hybrid DFT (HSE06) predicts that TiCuRhGa [I-4m2] (cell parameters taken from TiIrRhGa) has a density of electronic states g(E) within roughly 0.2 eV on either side of the Fermi level of 0.579 states/eV per atom and an average Fermi velocity of 2.988 10⁵ m/s.
WC gives CaZnAl4 [F-43m] a density of electronic states g(E) within roughly 0.2 eV on either side of the Fermi level of 0.472 states/eV per atom.
r2SCAN+rVV10 gives Co2FeSn [P4/mmm] a density of electronic states g(E) within roughly 0.2 eV on either side of the Fermi level of 0.237 states/eV per atom, an average Fermi velocity of 6.673 10⁵ m/s, a degree of spin polarisation around EF of 21.61 % and a maximum atom-resolved spin moment of 3.165 μ_B.
rev-vdW-DF2 predicts that Pt2Pd2Mg [Immm] (cell parameters taken from Pt2Pd2Zn) has a density of electronic states g(E) within roughly 0.2 eV on either side of the Fermi level of 0.971 states/eV per atom.
MS-B86bl predicts that SrNi2Al3 [P6/mmm] has a density of electronic states g(E) within roughly 0.2 eV on either side of the Fermi level of 0.800 states/eV per atom.
DFT (PBEsol) gives LaIrPt [P-6m2] (on the lattice of LaIrNi) a density of electronic states g(E) within roughly 0.2 eV on either side of the Fermi level of 0.368 states/eV per atom, an average Fermi velocity of 2.696 10⁵ m/s, a direction-averaged Drude plasma frequency of 2.151 eV, a bare in-plane plasma frequency ωp,ab of 2.134 eV, a bare c-axis plasma frequency ωp,c of 2.185 eV and a mean ρ0 × λ over crystal directions of 40.03 10⁻¹⁶ Ω m².
DFT (PBEsol) gives NiGe [P4/nmm] (-4.5% biaxial strain in the (110) plane, other dimensions held) a density of electronic states g(E) within roughly 0.2 eV on either side of the Fermi level of 0.302 states/eV per atom, an average Fermi velocity of 5.972 10⁵ m/s, an elastic strain energy of 81.13 meV/atom and an average in-plane stress (tensile positive) of -25.64 GPa.
DFT (PBEsol) gives HfZrSi2 [Amm2] a density of electronic states g(E) within roughly 0.2 eV on either side of the Fermi level of 0.255 states/eV per atom, an average Fermi velocity of 5.046 10⁵ m/s, a Voigt–Reuss–Hill shear modulus of 97.91 GPa, a VRH Young's modulus of 243.0 GPa, a direction-averaged Drude plasma frequency of 3.633 eV and a mean ρ0 × λ over crystal directions of 23.80 10⁻¹⁶ Ω m².